Computed values

TlCuHfSe3 (space group Cmcm); r2SCAN + SOC; spin splitting ΔE_VB 0.00 meV; linear-in-k valence-band spin-splitting parameter 0.00 eV Å; conduction-band spin splitting Δ_c 0.00 meV; spin-splitting coefficient α_CB 0.00 eV Å